r2SCAN predicts that Ir2GeSi in P21/m has a density of states within about 0.2 eV of the Fermi level of 0.482 states/eV per atom.
PBEsol gives GeSi2O6 in C2 (-1.5% biaxial strain in the (001) plane) (remark: doubtful) a hole mass (harmonic mean over directions) of 3.668 m_e.
PET-OMat-S (machine-learned potential) gives Ru2CoPtSi8 in P2/m a volume of 15.0 Å³ per atom.
MACE-MPA-0 (machine-learned potential) gives RuCoSi2 in P2_1 (ε_biax = -1% in the (001) plane) an energy relative to the unstrained cell of 2.721 meV/atom and a mean in-plane stress, positive in tension of -3.669 GPa.